formula  symmetry  system  functional  remark  electron effective mass [m_e]
Cs2LiAlH6  Fm-3m, cubic  -  DFT-HSE06  -  0.43
Cs2K2HfSe4  C222, orthorhombic  -  DFT-PBEsol  -  0.48
ScGaWO6  P-31c, trigonal  -  vdW-DF-cx  doubtful  0.91
MgY2HfO6  R-3, rhombohedral  -  DFT-r2SCAN  -  0.71
ScB6As7  R3, rhombohedral  -  DFT-r2SCAN  -  0.72
La2Si2O7  C2/m, monoclinic  -  DFT-PBEsol  -  0.61
K2PdMg2Cl8  C2/m  -  DFT-PBEsol  doubtful  3.26
cubic CsPbBr3  -  -  DFT-r2SCAN  -  0.23
BiOI  -  nanosheet, +1.5% biaxial strain in its plane  DFT-PBEsol  -  0.18
CTe2  P42/mnm, tetragonal  -  rVV10  -  0.57
BaPb2Te3  P-3m1, trigonal  +1% biaxial strain in the (0001) plane  GLLB-SC  -  0.22
Al2SSe2  Cc, monoclinic  -1% uniaxial strain along [001]  DFT-HSE06  -  0.26